Simulation summary

r2SCAN predicts that Na4GaVO4 (No. 166) has a shear modulus of 21 GPa and a modulus of elasticity in tension of 56 GPa.